| Compound | Symmetry | System | Theory | Result |
|---|---|---|---|---|
| Fe$_6$GaGe | Fm$\bar{3}$m, no. 225 | - | PBEsol+SOC | density of states within about 0.4 eV of the Fermi energy 0.692 states/eV per atom; maximum site-projected spin moment 2.280 μB; magnitude of the largest atomic orbital magnetic moment 0.061 μB |
| tetragonal SRO | I4/mcm, no. 140 | substitutional Hf on the Sr site, 1 in 8 | MS0 | density of states within about 0.4 eV of the Fermi energy 0.344 states/eV per atom; spin polarization P close to the Fermi level -87.73 %; net spin magnetisation per cell 14 μB; maximum site-projected spin moment 1.263 μB |